DFT results

BiSbTe3 [P21/m] | HSE06@PBE | theoretical direct gap E_g,dir 0.479 eV
ordered Ga₀.₅Al₁.₅BN₃ [No. 157] | DFT (PBE) | hole effective mass (harmonic mean over directions) 0.689 m₀ | mixing energy relative to GaAlN₂ and BAlN₂ in the P3m1 structure -44.35 meV atom⁻¹
zinc-blende Si₀.₅Ge₀.₅(110) surface, 5.9 Å film, hydrogen-capped | DFT (PBEsol) | conduction band minimum below the vacuum level 3.2 eV
ordered W₀.₇₅Mo₀.₂₅Si₂ [No. 65] | DFT (r2SCAN) | DOS within ~0.4 eV of E_F 0.098 states/eV per atom
Ti₃Co₃Ge₂Si [No. 143] | DFT (r2SCAN) | DOS within ~0.4 eV of E_F 0.681 states/eV per atom
cassiterite (SnO₂), (100) face, 11.9 Å film | r2SCAN+rVV10 | ionization potential (IP) 8.5 eV; vs expt.: SnO2 (P42/mnm): ionisation energy = 7.9 eV (valence band maximum relative to vacuum)
Ga4AsN3 [P-43m] | PET-OMAD-S (machine-learned potential) | V/N 14 Å3/atom
BaNbO3 [Pm-3m] | DFT-LDA | formation enthalpy -3.3 eV atom⁻¹
B20 MnSi [No. 198], Zn on the Si site, 6.25% Zn | DFT (PBE) | DOS within ~0.4 eV of E_F 0.722 states/eV per atom | degree of spin polarisation around E_F -20.35 % | net magnetic moment of the simulation cell (spin only) 17.18 Bohr magnetons | largest local spin magnetic moment μ_spin 1.475 Bohr magnetons
Mg2Si [Fm-3m], Ag substituting for Mg, 1 in 32 | DFT (PBEsol) | a-axis length 6.314 angstrom | mean dopant-site bond length (CN = 4) 2.747 angstrom | per-atom volume change ΔV/V_0 -0.535 %
rutile-type CrO₂(100) surface, 4.4 Å film | DFT (PBEsol) | surface energy σ 1.1 J/m²
MoP [P-6m2], (11-20) surface, 8.0 Å film | DFT (PBEsol) | DOS within ~0.2 eV of E_F 0.881 states/eV per atom
ordered Hg₀.₄Zn₀.₆S, (112̄0) slab, about 8 Å thick (on the ordered crystal's own axes), with Te for the outermost S | DFT (PBEsol) | ionization potential (IP) 5.5 eV
α-W(110) surface, 8.9 Å film | DFT (PBEsol) | DOS within ~0.2 eV of E_F 0.713 states/eV per atom
SnSi5C6 [P3m1], neutral C vacancy (site 3 of 6), 48-atom cell | DFT (PBEsol) | avg. 1NN radial relaxation around the defect (+ outward, − inward) 0.010 angstrom | maximum host-atom displacement Δr_max 0.160 angstrom
monoclinic HfO₂, neutral H interstitial, 24-atom cell | DFT (PBEsol) | maximum host-atom displacement Δr_max 0.234 angstrom